{"formula": "silicon-doped tetragonal-phase ZrO2 (P42/nmc), doping level 6.25% of cation sites", "case": "clamped to the polar phase's (001) plane at -3% biaxial strain, in its own lowest orientation, one quasi-random Zr30Si2O64 cell", "xc": "r2SCAN+rVV10", "remark": "the tetragonal cell is distorted, and is tetragonal only on average", "crystallographic density [g/cm^3]": 5.972, "effective IR-active phonon frequency [cm^-1]": 281}
{"formula": "solid Al2(C12H22N2Si2)(Me)4 (C12H22N2Si2 has SMILES C[Si](C)(C)[N-]c1ccccc1[N-][Si](C)(C)C)", "case": "molecular crystal, space group P2/c, 2 formula units per primitive cell", "xc": "rev-vdW-DF2", "dens. [g/cm^3]": 1.124, "unit cell dimension along the unique axis [Å]": 10.010}
{"formula": "Ni2Al3", "sg": "P-3m1, No. 164", "case": "random distribution of aluminum vacancies, 6.0 per 100 lattice sites, or 10% of the Al sites", "xc": "GGA-PBEsol", "volumetric mass density [g/cm^3]": 4.80, "volume change relative to the perfect crystal with the same number of lattice sites (uncertainty at least 0.5 percentage points) [%]": -2.1}
{"formula": "Ca-substituted m-phase HfO2 (P21/c) with a Ca cation fraction of 6.25% and a compensating O-vacancy fraction of 3.12%", "case": "clamped to the polar phase's (111) plane at +2% biaxial strain, in its own lowest orientation, one quasi-random Hf30Ca2O62 cell", "xc": "r2SCAN+rVV10", "crystallographic density [g/cm^3]": 9.926, "effective IR-active phonon frequency [cm^-1]": 336}
{"formula": "wurtzite-structure ZnO containing 4.17 at.% sodium and 4.17 at.% aluminum relative to total cations", "case": "stress-free, one quasi-random Zn44Na2Al2O48 cell", "xc": "r2SCAN+rVV10", "crystallographic density [g/cm^3]": 5.519, "effective polar optical phonon frequency in the plane normal to c [cm^-1]": 406, "effective polar phonon frequency along c [cm^-1]": 381}
{"formula": "zinc-doped ZrO2 in the polar Pca2_1 phase, Zn on 3.12% of cation sites with compensating V_O on 1.56% of O sites", "case": "(111) film at +2% biaxial strain, one quasi-random Zr31ZnO63 cell", "xc": "r2SCAN+rVV10", "crystallographic density [g/cm^3]": 5.834, "effective IR-active phonon frequency [cm^-1]": 278}
{"formula": "B-substituted wurtzite GaN (8.33% cation-site substitution)", "case": "(0001) film at +3% biaxial strain, one quasi-random Ga44B4N48 cell", "xc": "r2SCAN+rVV10", "crystallographic density [g/cm^3]": 5.813, "effective polar optical phonon frequency in the plane normal to c [cm^-1]": 513, "effective polar phonon frequency along c [cm^-1]": 521}
{"formula": "wurtzite AlN alloyed with Sc at 50% of cation sites, with Sc filling contiguous (0001) planes in turn", "case": "stress-free, Al24Sc24N48 cell", "xc": "r2SCAN+rVV10", "crystallographic density [g/cm^3]": 3.379, "effective polar optical phonon frequency in the plane normal to c [cm^-1]": 579, "effective polar phonon frequency along c [cm^-1]": 523}
{"formula": "wurtzite-structure AlN containing 25 at.% magnesium and 12.5 at.% tantalum relative to total cations", "case": "(0001) film at -3% biaxial strain, one quasi-random Al30Mg12Ta6N48 cell", "xc": "r2SCAN+rVV10", "crystallographic density [g/cm^3]": 4.526, "effective polar optical phonon frequency in the plane normal to c [cm^-1]": 639, "effective polar phonon frequency along c [cm^-1]": 582}
{"formula": "ZrO2, tetragonal, S.G. P42/nmc, cation sites 6.25% La and 6.25% Nb", "case": "stress-free, one quasi-random Zr28La2Nb2O64 cell", "xc": "r2SCAN+rVV10", "crystallographic density [g/cm^3]": 6.123, "effective IR-active phonon frequency [cm^-1]": 217}
{"formula": "ZrN (zirconium mononitride)", "sg": "Fm-3m, No. 225", "case": "randomly distributed O_N substitutional defects, 5.8 per 100 lattice sites, or 12% of the N sites", "xc": "GGA-PBEsol", "volumetric mass density [g/cm^3]": 7.41, "volume change relative to the perfect crystal with the same number of lattice sites (uncertainty at least 0.5 percentage points) [%]": 0.0}
{"formula": "scandium-doped wurtzite GaN, 50% of cation sites, column-ordered along the c direction", "case": "stress-free, Ga24Sc24N48 cell", "xc": "r2SCAN+rVV10", "crystallographic density [g/cm^3]": 4.678, "effective polar optical phonon frequency in the plane normal to c [cm^-1]": 537, "effective polar phonon frequency along c [cm^-1]": 440}